DFT results

Hf₂TiSiO₈ (P2) was studied in PBE0 (remark: doubtful: it includes the strain energy of another functional's geometry), where its energy of mixing from HfTiO4 and HfSiO4 in the P2/c structure equals -1.738 meV/atom.